DFT results

crystal & case & theory & remark & ω_harm (intensity-weighted mean) [1/cm] \\
\hline
(101)-oriented alpha-cristobalite SiO2 with 4.9 Q3 Si-OH surface sites per nm² & band of the bend of OH bonded to Si (mixed with the Si-O stretch of OH bonded to Si; motion of the slab's own bonds; 5 modes per cell) at the reacting site after the step Zr-O-H* + HfCl4 → Zr-O-HfCl3* + HCl (earlier: ZrCl4 binds at O-H and loses Cl as HCl, then H2O replaces the grafted group's Cl with OH, releasing HCl (three times)), supercell cross-section 1.6 nm² & r2SCAN+rVV10 & such values missed their lab check in r2SCAN+rVV10; the product may have lower forms & 907 \\